Calculated properties

Crystal & Symmetry & Theory & Energy relative to the I4mm phase [meV/atom] \\
\hline
trigonal tin monophosphide (SnP) & P-3m1, No. 164 & PET-OMAD-S (machine-learned potential) & 50.53 \\
rhombohedral lead zirconate titanate 50/50 (Pb2ZrTiO6) & R3m, No. 160 & PBEsol & -0.90 \\